{"compound": "monoclinic ZnGaAsTe", "space_group": "Cc, no. 9", "method": "r2SCAN, static, by perturbation theory", "static Kurtz–Perry effective NLO coefficient dKP [pm/V]": 92.41, "largest static nonlinear optical coefficient d for parallel polarisations [pm/V]": 133.17}
{"compound": "KSn2SbTe4", "space_group": "R-3m", "method": "r2SCAN", "high-frequency dielectric constant ε∞ (r2SCAN)": 22.57}
{"compound": "orthorhombic TeI₃Br", "space_group": "Immm, no. 71", "method": "optB86b-vdW", "formation energy per atom [eV per atom]": -0.09}
{"compound": "orthorhombic Ca₃SbP", "space_group": "Pnma, no. 62", "method": "HSE06", "magnetic moment per atom [μB per atom]": 0.00}
{"compound": "cubic Mg₂PdSi", "space_group": "F4̄3m, no. 216", "method": "r2SCAN", "volume-normalized absorption cross-section of a small spherical particle in water, averaged over λ = 700–1350 nm [μm² per μm³]": 3.9, "volume-normalized absorption cross-section of a small spherical particle in water, averaged over λ = 400–700 nm [μm² per μm³]": 9.5}
{"compound": "tetragonal LiSc₂F₇", "space_group": "P4/mbm, no. 127", "method": "r2SCAN", "calculated density [g/cc]": 2.86, "energy relative to competing phases [meV per atom]": 75, "cohesive energy Ec [eV per atom]": 5.55}
{"compound": "orthorhombic TbAgTe₂", "space_group": "P2₁2₁2₁, no. 19", "method": "r2SCAN", "calculated density [g/cc]": 7.20, "energy relative to competing phases [meV per atom]": 13}
{"compound": "cubic Ca₄Cu₃H₁₂", "space_group": "Im3̄m, no. 229", "method": "PBEsol with the coupling to phonons", "Sommerfeld constant γ [mJ/(mol K²)]": 8.60}